At the DD-PBE0 on HSE06 geometries level, the B-Ga pair (BC–GaSi) in 4H-silicon carbide (P6_3mc) (4H polytype, charge -1, spin 1/2, on the hexagonal site of Si and the quasi-cubic site of C, about Cs symmetry, nucleus: Si with 3 C at 1.89 to 1.90 Å and 1 B at 1.91 Å, 1.91 Å from the atom with the most spin) shows a site spin magnetisation (Voronoi-cell integration) of 0.012 electrons.